DFT results

| Compound | Space group | System | Method | Remark | Result |
|---|---|---|---|---|---|
| AgCuAs2Te2(100) slab | Pmn21, #31 | d_slab = 6.5 Å | PET-OMat-S (machine-learned potential) | - | surface energy per unit area 0.21 J/m2 |
| TaZrCu | I4mm, #107 | - | r²SCAN+SOC | - | calculated E_gap 0.00 eV |
| LiSb | P4/mmm, #123 | - | r2SCAN meta-GGA | doubtful | electronic density of states near the Fermi level (within about 0.4 eV) 0.328 states/eV per atom |
| A15 Ti3Ir | Pm-3n | Co substituting for Ir, 1 in 8 | LAK | - | electronic density of states near the Fermi level (within about 0.4 eV) 1.127 states/eV per atom |